Calculated properties

crystal, space group, functional, remark, result
orthorhombic FrCs3Cl4, No. 65, N12, doubtful, directional harmonic mean hole mass ⟨1/m_h*⟩⁻¹ 1.991 m_0
orthorhombic ordered CaS0.2Se0.8, No. 71, PBEsol, -, directional harmonic mean hole mass ⟨1/m_h*⟩⁻¹ 0.397 m_0; Hill shear modulus 36.06 GPa; polycrystalline Young's modulus (Hill) 88.38 GPa; polycrystalline Poisson's ratio ν (Hill average) 0.226; polycrystalline longitudinal sound velocity 5.252 km s⁻¹
rhombohedral InB3N3P, No. 160, PBEsol, doubtful: the gap is so narrow that the bands may be inverted, directional harmonic mean hole mass ⟨1/m_h*⟩⁻¹ 0.380 m_0
tetragonal LiKSO4, No. 82, r2SCAN, doubtful, directional harmonic mean hole mass ⟨1/m_h*⟩⁻¹ 6.973 m_0
orthorhombic ordered Zn0.2Cd0.8Se0.2Te0.8, No. 44, AM05, -, directional harmonic mean hole mass ⟨1/m_h*⟩⁻¹ 0.169 m_0
tetragonal AgAuCdSiS4, No. 82, LDA, doubtful, directional harmonic mean hole mass ⟨1/m_h*⟩⁻¹ 0.339 m_0
monoclinic HfPtSn2S8, No. 12, r2SCAN, -, directional harmonic mean hole mass ⟨1/m_h*⟩⁻¹ 0.968 m_0
Cs2NaTaTe2Se2, C2, PBEsol, -, directional harmonic mean hole mass ⟨1/m_h*⟩⁻¹ 0.855 m_0; Hill shear modulus 5.54 GPa; polycrystalline Young's modulus (Hill) 14.61 GPa; highest Γ-point phonon frequency of the simulation cell 276.4 1/cm; mixing energy relative to Cs2NaTaSe4 and Cs2NaTaTe4 in the I-42m structure -1.601 meV atom⁻¹; polycrystalline Poisson's ratio ν (Hill average) 0.319